Calculated properties

Compound, System, Functional, Result
gaseous SiH3Et⁺, "doublet, cation of: ethylsilane", ωB97X-D3(BJ), Si-H distance (center to ligand) 1.470 Å; Si-C distance (center to ligand) 2.176 Å; smallest C-Si-H angle 99 degrees; largest C-Si-H angle 100 degrees; H-Si-H angle 117 degrees
transition state of the gas-phase oxidative addition Pt(CH3)2(cod) + SiH2Cl2 → PtH(SiHCl2)(CH3)2(cod), "singlet path; cod: 1,5-cyclooctadiene", ωB97X-D3(BJ), Si-H distance (breaking bond) 1.56 Å; Si-H Mayer bond order (breaking bond) 0.74; Pt-Si distance (forming bond) 2.61 Å; Pt-Si Mayer bond order (forming bond) 0.36; Pt-H distance (forming bond) 1.82 Å; Pt-H Mayer bond order (forming bond) 0.21